Calculated properties

| compound | space group | case | theory | result |
|---|---|---|---|---|
| Ce₂AsN₂ | I4/mmm | under 2 GPa pressure | DFT (r2SCAN) | lattice constant a 3.859 Å; lattice constant c 12.73 Å; density 6.714 g/cm³; mean distance to the nearest neighbour 2.478 Å; mean distance from the Ce site to its 4 nearest neighbours 2.247 Å |
| Al₃AsSb₂ | Imm2 | - | HSEsol | theoretical smallest direct gap 1.733 eV |